Formula  Case  Theory  Remark  Result
amorphous oxide with a metal composition of In:Ga:Zn = 3:2:1  O atom (bonded to 2 In and 1 Ga; 2.86 Å from the defect) at an O vacancy holding one H (charge -1; as H on metal; the missing O was bonded to 3 In; nearest metals In at 1.9 Å, In at 2.0 Å, In at 2.4 Å, In at 3.0 Å and Ga at 3.5 Å)  LAK on r²SCAN geometries  such values missed their lab check; a learned potential made the glass; metals trap two of the electrons, and in HSE06 such forms are almost never as stable as charge +1  ¹⁷O NMR quadrupolar coupling parameter C_Q 3.19 MHz
InGaZnO4 in a low-density amorphous state at 5.53 g/cm³  O atom (bonded to 3 In and 1 Zn; 2.67 Å from the defect) at an O vacancy with one H 2.6 Å away (charge -1; as H on metal; the missing O was bonded to 2 In and 1 Zn; the metals nearest to the vacant site are In at 1.5 Å, In at 1.9 Å, Zn at 3.3 Å, Zn at 3.4 Å and Zn at 3.5 Å)  r2SCAN  such values missed their lab check; a learned potential made the glass; the structure isn't a minimum in HSE06; metals trap two of the electrons, and in HSE06 such forms are almost never as stable as charge +1  ¹⁷O NMR quadrupolar coupling parameter C_Q 2.25 MHz; EFG asymmetry parameter η 0.68